According to r²SCAN + harmonic transition-state theory, an O vacancy near the interface of SiO$_{2}$ on a Si$_{0.75}$Ge$_{0.25}$(001) layer strained to the Si lattice (5.7 Å into the amorphous SiO2 from interface 1, total charge +1, reaction: Si-H-Si → Si-Si + H on a nearby anion) (remark: one path at one site in one model; the products have a lower arrangement; only H's modes are counted; no tunnelling; not checked against measurements) has a ratio of reverse rate constants for H and D, k$_{r}$(H)/k$_{r}$(D), at 125 °C of 3.7 and a ratio of reverse rate constants for H and D, k$_{r}$(H)/k$_{r}$(D), at 400 °C of 2.2.